DFT results

Crystal	Space group	System	Functional	Result
hexagonal Al3Ba5Ga2Sn	P-6m2	(10-11) surface, terminated by Ba over half a layer of Ba and GaAl2Sn and, on the other side, terminated by half a layer of Ba over Al	r2SCAN meta-GGA	avg. surface energy γ_s 0.67 J/m2; mean surface stress (f_xx + f_yy)/2 (tension positive) 0.8 N/m
NbOCl2	C2	-	HSE06 hybrid DFT	calculated energy band gap of an isolated layer 1.90 eV
blossite (copper pyrovanadate)	-	v_V[0], V-rich	r2SCAN meta-GGA	formation energy 11.2 eV
wurtz-stannite AgCd2GaSe4	-	(1 0 0) surface, terminated by Se over 2 Cd, from the bulk band edges	r2SCAN+rVV10	electron affinity (EA) 4.8 eV